{"compound": "monoclinic TiMoPt₂Ni₂", "space_group": "No. 12", "method": "GGA-PBE", "shortest Ti–neighbor distance in the first coordination shell [angstrom]": 2.697, "longest Ti–neighbour distance in the first coordination sphere [angstrom]": 2.823}
{"compound": "trigonal MgCd₂ZnO₄", "space_group": "No. 156", "system": "-1.5% biaxial strain parallel to (112̄0), zero out-of-plane strain", "method": "GGA-PBE", "orientationally averaged effective hole mass (harmonic average) [m0]": 0.345, "E_strained − E_unstrained [meV per atom]": 5.308, "avg. in-plane stress (+ = tension) [GPa]": -3.741}